DFT results

orthorhombic Sc6Pt5Ag (No. 71)
functional: r2SCAN
stiffness coefficient c44: 49.3 GPa
stiffness coefficient c55: 20.3 GPa
stiffness coefficient c66: 50.7 GPa

monoclinic C11H14N2O4 (No. 4)
functional: r2SCAN+rVV10
stiffness coefficient c11: 16.1 GPa
stiffness coefficient c12: 8.2 GPa
stiffness coefficient c13: 12.5 GPa
stiffness coefficient c22: 32.4 GPa
stiffness coefficient c23: 12.1 GPa
stiffness coefficient c33: 23.1 GPa

monoclinic KBiP2S7 (No. 14)
functional: r2SCAN+rVV10
stiffness coefficient c44: 15.7 GPa
stiffness coefficient c55: 14.1 GPa
stiffness coefficient c66: 7.9 GPa
stiffness coefficient c15: -2.7 GPa
stiffness coefficient c25: 3.6 GPa
stiffness coefficient c35: 2.8 GPa

tetragonal NiAuZn2 (No. 139)
functional: r2SCAN
stiffness coefficient c11: 186 GPa
stiffness coefficient c12: 144 GPa
stiffness coefficient c13: 134 GPa
stiffness coefficient c33: 193 GPa
stiffness coefficient c44: 60.6 GPa
stiffness coefficient c66: 75.8 GPa

Zr3Ti2Zn (P4/mmm)
functional: r2SCAN
stiffness coefficient c11: 114 GPa
stiffness coefficient c12: 90.8 GPa
stiffness coefficient c13: 86.3 GPa
stiffness coefficient c33: 109 GPa
stiffness coefficient c44: 41.4 GPa
stiffness coefficient c66: 39.6 GPa

tetragonal Zn2InGa2 (No. 139)
functional: r2SCAN
stiffness coefficient c11: 102 GPa
stiffness coefficient c12: 45.2 GPa
stiffness coefficient c13: 32.2 GPa
stiffness coefficient c33: 126 GPa
stiffness coefficient c44: 30.1 GPa
stiffness coefficient c66: 14.7 GPa

trigonal Li14P2O3N6 (No. 147)
functional: r2SCAN
stiffness coefficient c11: 194 GPa
stiffness coefficient c12: 34.6 GPa
stiffness coefficient c13: 43.9 GPa
stiffness coefficient c33: 168 GPa
stiffness coefficient c44: 75.9 GPa
stiffness coefficient c14: 3.6 GPa

orthorhombic Ba3TaAs3O (No. 62)
functional: r2SCAN+rVV10
stiffness coefficient c44: 8.5 GPa
stiffness coefficient c55: 16.1 GPa
stiffness coefficient c66: 11.5 GPa

orthorhombic Nb2O(PO4)2 (No. 64)
functional: r2SCAN
stiffness coefficient c44: 66.4 GPa
stiffness coefficient c55: 67.8 GPa
stiffness coefficient c66: 37.3 GPa

rhombohedral CaRuF6 (No. 148)
functional: r2SCAN
stiffness coefficient c11: 24.8 GPa
stiffness coefficient c12: -4.0 GPa
stiffness coefficient c13: 14.3 GPa
stiffness coefficient c33: 47.9 GPa
stiffness coefficient c44: 27.5 GPa
stiffness coefficient c14: -12.6 GPa

tetragonal Y5RhAu4 (No. 123)
functional: r2SCAN
stiffness coefficient c11: 148 GPa
stiffness coefficient c12: 73.9 GPa
stiffness coefficient c13: 74.8 GPa
stiffness coefficient c33: 147 GPa
stiffness coefficient c44: 31.4 GPa
stiffness coefficient c66: 35.3 GPa

tetragonal Hf2Nb2Rh (No. 139)
functional: r2SCAN
stiffness coefficient c11: 234 GPa
stiffness coefficient c12: 126 GPa
stiffness coefficient c13: 123 GPa
stiffness coefficient c33: 255 GPa
stiffness coefficient c44: 58.9 GPa
stiffness coefficient c66: 52.0 GPa

Hf2S3 (C2/m)
functional: r2SCAN
stiffness coefficient c11: 172 GPa
stiffness coefficient c12: 44.1 GPa
stiffness coefficient c13: 61.4 GPa
stiffness coefficient c22: 177 GPa
stiffness coefficient c23: 63.1 GPa
stiffness coefficient c33: 137 GPa

Y2CuIn3 (P3m1)
functional: r2SCAN
stiffness coefficient c11: 134 GPa
stiffness coefficient c12: 55.9 GPa
stiffness coefficient c13: 36.8 GPa
stiffness coefficient c33: 105 GPa
stiffness coefficient c44: 57.1 GPa
stiffness coefficient c14: 7.0 GPa

Ca5(AsO4)3F (P-1)
functional: r2SCAN
stiffness coefficient c45: 4.1 GPa
stiffness coefficient c46: -2.9 GPa
stiffness coefficient c56: -5.5 GPa

tetragonal VCoPt6 (No. 123)
functional: r2SCAN
stiffness coefficient c11: 405 GPa
stiffness coefficient c12: 149 GPa
stiffness coefficient c13: 199 GPa
stiffness coefficient c33: 361 GPa
stiffness coefficient c44: 135 GPa
stiffness coefficient c66: 80.1 GPa

monoclinic Eu2O2Br (No. 12)
functional: r2SCAN
stiffness coefficient c44: 24.3 GPa
stiffness coefficient c55: 22.4 GPa
stiffness coefficient c66: 25.3 GPa
stiffness coefficient c15: 12.6 GPa
stiffness coefficient c25: 2.1 GPa
stiffness coefficient c35: -4.5 GPa

rhombohedral MgIr2Zn6 (No. 166)
functional: r2SCAN
stiffness coefficient c11: 252 GPa
stiffness coefficient c12: 125 GPa
stiffness coefficient c13: 72.4 GPa
stiffness coefficient c33: 288 GPa
stiffness coefficient c44: 50.4 GPa
stiffness coefficient c14: -2.9 GPa

Zr3Mn2Ga (P4/mmm)
functional: r2SCAN
stiffness coefficient c11: 146 GPa
stiffness coefficient c12: 62.1 GPa
stiffness coefficient c13: 72.4 GPa
stiffness coefficient c33: 140 GPa
stiffness coefficient c44: 77.1 GPa
stiffness coefficient c66: 48.3 GPa

orthorhombic Ba2Ir4In13 (No. 36)
functional: r2SCAN
stiffness coefficient c11: 124 GPa
stiffness coefficient c12: 54.6 GPa
stiffness coefficient c13: 44.4 GPa
stiffness coefficient c22: 127 GPa
stiffness coefficient c23: 56.3 GPa
stiffness coefficient c33: 136 GPa

tetragonal Sr3CaMn2FeO10 (No. 107)
functional: r2SCAN+U
stiffness coefficient c11: 288 GPa
stiffness coefficient c12: 80.1 GPa
stiffness coefficient c13: 94.0 GPa
stiffness coefficient c33: 267 GPa
stiffness coefficient c44: 85.5 GPa
stiffness coefficient c66: 108 GPa

tetragonal InO (No. 139)
functional: r2SCAN
stiffness coefficient c11: 119 GPa
stiffness coefficient c12: 109 GPa
stiffness coefficient c13: 58.9 GPa
stiffness coefficient c33: 174 GPa
stiffness coefficient c44: 23.7 GPa
stiffness coefficient c66: 82.3 GPa

orthorhombic Fe3Co2Ir3 (No. 47)
functional: r2SCAN
stiffness coefficient c44: 155 GPa
stiffness coefficient c55: 152 GPa
stiffness coefficient c66: 45.9 GPa

rhombohedral CaIr3Si7 (No. 167)
functional: r2SCAN
stiffness coefficient c11: 315 GPa
stiffness coefficient c12: 114 GPa
stiffness coefficient c13: 106 GPa
stiffness coefficient c33: 321 GPa
stiffness coefficient c44: 99.1 GPa
stiffness coefficient c14: -8.6 GPa